{"formula": "Ti3Ta2NbC6", "sg": "No. 10", "xc": "AM05", "remark": "doubtful: it includes the strain energy of another functional's geometry", "ΔH_mix relative to TiTaC2 (P2/m) and TiNbC2 (P2/m) [meV/atom]": -1.259}